- IrNi2GaB (space group P4/mmm): PBEsol atomic volume 11.7 Å³ per atom
- ordered Mg0.75Cd0.25O (space group P-43m): vdW-DF3-opt1 atomic volume 12.9 Å³ per atom
- Fe4Al3GaGe4 (space group I4mm): HSE06 atomic volume 14.0 Å³ per atom
- HfGeSi2O8 (space group Immm): MS0 atomic volume 9.4 Å³ per atom